Computed values

gaseous CoCl2(OH2)⁺ (quintet, cation of: aquadichlorocobalt) was studied in ωB97X-D3(BJ), where its Hirshfeld charge of the cobalt atom equals 0.56 e, its Hirshfeld (stockholder) charge of each Cl atom equals 0.04 e, its Hirshfeld charge on the aqua ligand equals 0.36 e, its Hirshfeld spin density on Co equals 2.92, its Hirshfeld spin population on each Cl atom equals 0.50 and its Hirshfeld spin population on the aqua ligand equals 0.08.